r²SCAN run on calcium silver tin sulfide (CaAg₂SnS₄) [No. 111] finished: volume per atom = 25.8 Å^3/atom
r2SCAN, with a core hole run on copper titanium telluride (Cu₂TiTe₃) [No. 12] finished: mean EB(Te 3d5/2) with the core hole included = 572.72 eV, span of 3d5/2 XPS binding energies over all tellurium sites = 0.44 eV
r2SCAN+rVV10 run on strontium lanthanum telluride (SrLa₂Te₄) [No. 122] finished: shear modulus of elasticity = 27 GPa, E-modulus = 69 GPa
HSE06 run on MgCd3S4 [P-43m] finished: BTE-calculated a-axis lattice thermal conductivity κL at T = 300 K at the HSE06 level = 10.13 W m-1 K-1, κL along b at 300 K (BTE, HSE06) = 10.13 W m-1 K-1, c-axis lattice thermal conductivity at 300 K from the Boltzmann transport equation with HSE06 = 10.13 W m-1 K-1, thermal-conductivity-weighted median phonon mean free path at 300 K from HSE06 BTE calculations = 170.3 nm, isotopically pure mean κL at 300 K (HSE06, BTE) = 10.46 W m-1 K-1, Γ_4ph/Γ_total of heat-carrying modes (300 K, BTE, HSE06) = 20.2 %